compound  space group  functional  second-order elastic constant C11 [GPa]  second-order elastic constant C12 [GPa]  second-order elastic constant C13 [GPa]  second-order elastic constant C33 [GPa]  second-order elastic constant C44 [GPa]  second-order elastic constant C14 [GPa]
As1 Sb1 Sn1 Zn1  R3m  r2SCAN+rVV10  104  33.9  24.2  97.1  20.8  -7.2